{"formula": "Li(100) on Mo3Si(100), fit 3", "xc": "r²SCAN+rVV10", "work of separation W_sep [J/m^2]": 2.32, "d_min (film–substrate) [angstrom]": 2.48, "interfacial contact potential [eV]": -1.04}
{"formula": "bilayer CrCu2S4", "xc": "r²SCAN+rVV10", "remark": "this method failed a lab check: work of separation", "ideal work of separation [J/m^2]": 0.327}
{"formula": "CoGe2(201) on Ir(100), fit 3", "xc": "r²SCAN+rVV10", "work of separation W_sep [J/m^2]": 4.52, "d_min (film–substrate) [angstrom]": 2.42, "interfacial contact potential [eV]": -0.866}
{"formula": "P63/mmc Ru(10-11) on I4/mmm TiAl3(112)", "xc": "r²SCAN+rVV10", "work of separation W_sep [J/m^2]": 5.46, "d_min (film–substrate) [angstrom]": 2.49, "interfacial contact potential [eV]": 0.805}
{"formula": "CrSb(10-11) on TiC(100)", "xc": "r²SCAN+rVV10", "work of separation W_sep [J/m^2]": 1.99, "d_min (film–substrate) [angstrom]": 2.07, "interfacial contact potential [eV]": 0.162}
{"formula": "LaPt2(110) on TiC(100)", "xc": "r²SCAN+rVV10", "work of separation W_sep [J/m^2]": 2.51, "d_min (film–substrate) [angstrom]": 2.06, "interfacial contact potential [eV]": -1.37}
{"formula": "LaCu2(10-11) on InPO4(011)", "xc": "r²SCAN+rVV10", "remark": "this method failed a lab check: work of separation", "work of separation W_sep [J/m^2]": 2.13}
{"formula": "Nb2GaC(0001) on rhombohedral BaTiO3(11-20)", "xc": "r²SCAN+rVV10", "remark": "this method failed a lab check: work of separation", "work of separation W_sep [J/m^2]": 2.16}
{"formula": "CaMnO3(010) on TaON(100)", "xc": "r²SCAN+rVV10", "work of separation W_sep [J/m^2]": 2.70, "d_min (film–substrate) [angstrom]": 1.80, "dipole-induced potential shift at the interface [eV]": -0.0870}
{"formula": "Al(110) on Tl2PtCl6(110)", "xc": "r²SCAN+rVV10", "remark": "this method failed a lab check: work of separation", "work of separation W_sep [J/m^2]": 0.988}
{"formula": "SrTiO3(100) on GaAs(100), fit 2", "xc": "r²SCAN+rVV10", "work of separation W_sep [J/m^2]": 1.32, "d_min (film–substrate) [angstrom]": 1.87, "dipole-induced potential shift at the interface [eV]": -0.426}
{"formula": "W(110)/Sr-terminated orthorhombic perovskite-structured SrHfO3(010) interface", "xc": "r²SCAN+rVV10", "remark": "this method failed a lab check: a work of adhesion's change between two substrates", "work of separation W_sep [J/m^2]": 1.21, "adhesion energy W_ad (capped at twice the metal's surface energy) [J/m^2]": 1.21, "angle of contact [°]": 134}
{"formula": "Mg(10-10) on Ir3Si(101)", "xc": "r²SCAN+rVV10", "work of separation W_sep [J/m^2]": 3.42, "d_min (film–substrate) [angstrom]": 2.51, "interfacial contact potential [eV]": -1.51}
{"formula": "SrO2(001) on Ba2MgWO6(100)", "xc": "r²SCAN+rVV10", "work of separation W_sep [J/m^2]": 0.695, "d_min (film–substrate) [angstrom]": 2.06, "dipole-induced potential shift at the interface [eV]": -0.435}
{"formula": "V(100) on Ta4N5(001)", "xc": "r²SCAN+rVV10", "work of separation W_sep [J/m^2]": 5.17, "d_min (film–substrate) [angstrom]": 1.94, "interfacial contact potential [eV]": 0.947}
{"formula": "SiC2N4(100) on CdTe(100), fit 2", "xc": "r²SCAN+rVV10", "work of separation W_sep [J/m^2]": 1.33, "d_min (film–substrate) [angstrom]": 2.33, "dipole-induced potential shift at the interface [eV]": 0.833}